Calculated properties

Compound	System	Theory	Remark	Substitution energy (C taken from gaseous CH4 minus 2 H2, Ti returned to solid Ti) [eV]
C_Ti in TiSi2(131) (C54 phase, Si/Ti termination, site depth 4.6 Å)	axes a < b < c, C relaxes off the site	BEEF-vdW on rescaled rev-vdW-DF2 geometries	the same calculation in rev-vdW-DF2 missed its lab check on pure metals	6.38